Calculated properties

formula  symmetry  method  states at Fermi level with spin-orbit coupling [per eV per atom]
Na4AuTl  Fmmm  r²SCAN  0.28